Calculated properties

compound	system	method	result
the gas-phase ligand exchange BH2CH3 + SiH4 → BH3 + SiH3CH3	-	ωB97X-D3(BJ)	internuclear separation of the reacting B–C bond in the first reactant 1.56 Å; MBO(B–C) for the reacting bond in the first reactant 1.16; Hirshfeld stockholder charge of the first reactant's boron atom 0.18 e; r(Si-H) for the reacting bond of reactant 2 1.48 Å; Si–H Mayer bond order in the second reactant (reacting bond) 0.96; Hirshfeld charge of the silicon atom in the second reactant 0.29 e
transition state for conversion of B(CH$_3$)$_2$(OCH$_3$) and CH$_3$OH into B(CH$_3$)(OCH$_3$)$_2$ and CH$_4$ by homogeneous vapor-phase protonolysis	singlet path	ωB97X-D3(BJ)	breaking B–C bond length 1.85 Å; Mayer bond order of the breaking B–C bond 0.72; breaking H–O bond length 1.20 Å; Mayer bond order of the breaking H–O bond 0.44; length of the forming B–O bond 1.61 Å; BO_Mayer(B–O) of the forming bond 0.65
intermediate species in the vapor-phase ligand exchange of Pt(CH$_2$CHCH$_2$)$_2$ with BH$_3$ producing PtH(CH$_2$CHCH$_2$) and BH$_2$CH$_2$CHCH$_2$	singlet, with both the old and the new bonds	ωB97X-D3(BJ)	separation of the boron and carbon atoms between which the reaction forms a bond 1.62 Å; MBO of the B–C bond that forms in the reaction 1.02
post-reactive complex for In(CH$_3$)$_3$ + BBr$_3$ → In(CH$_3$)$_2$Br + BBr$_2$CH$_3$ (ligand exchange, gas phase)	singlet	ωB97X-D3(BJ)	separation of the boron and carbon atoms between which the reaction forms a bond 1.58 Å; MBO of the B–C bond that forms in the reaction 1.28